First-principles data

Calculations on the reaction Al(acnac)3* → Al vacancy + Al(acnac)3(g) (acnac = 4-iminopent-2-en-2-olate) at a top Al atom (originally bonded to 5 F) on α-AlF3(01-12) at its fivefold site (1.92 nm² cell) with r2SCAN+rVV10 (remark: not checked against measurements; a state may be metastable) yield a desorption energy of the etch product of 4.49 eV.